* FeCo₃Ni₂ (112̄0) (P3m1, trigonal), 7.4 Å film: EAM (force field) surface formation energy 2.12 J m⁻²
* La₃Mn₂N₅ (010) (Immm, orthorhombic), 5.6 Å film: r2SCAN (remark: not the ground state; doubtful) surface formation energy 1.42 J m⁻²
* ScNiCu (I4mm), (110) surface, 9.0 Å film: PBEsol surface formation energy 1.43 J m⁻²
* CaNiAgGe (101) (P4/nmm, tetragonal), 11.0 Å film: PET-OMat-S (machine-learned potential) surface formation energy 0.54 J m⁻²
* WPt₂ (010) (Immm, orthorhombic), 7.9 Å film: r2SCAN+SOC surface formation energy 3.11 J m⁻²
* LaCrF6 (Fm-3m), (001) surface, 4.2 Å film: r2SCAN+SOC (remark: doubtful: it includes the strain energy of another functional's geometry) surface formation energy 0.69 J m⁻²
* TiNbMnRu (110) (F4̄3m, cubic), 8.6 Å film: r2SCAN+rVV10 (remark: doubtful: a missing or small moment may come from starting with too little spin, or none) surface formation energy 3.16 J m⁻²
* SrOs₂O₆ (101̄1) (P3̄1m, trigonal), 3.4 Å film: r2SCAN+D3(BJ) surface formation energy 0.83 J m⁻²
* BaZnIn₃ (100) (I4mm, tetragonal), 4.7 Å film: SCAN+rVV10 (remark: doubtful: it includes the strain energy of another functional's geometry) surface formation energy 0.77 J m⁻²
* Np₂Se₅ (001) (P4₂/nmc, tetragonal), 5.2 Å film: optB86b-vdW+SOC (remark: doubtful: it includes the strain energy of another functional's geometry) surface formation energy 0.63 J m⁻²
* BaLa₂Pt (112̄0) (R3̄m, rhombohedral), 4.2 Å film: optB88-vdW (remark: doubtful: it includes the strain energy of another functional's geometry) surface formation energy 0.96 J m⁻²
* MoSi2-type Au₂Al (101) (I4/mmm, tetragonal), 6.2 Å film: vdW-DF (remark: doubtful: it includes the strain energy of another functional's geometry) surface formation energy 0.96 J m⁻²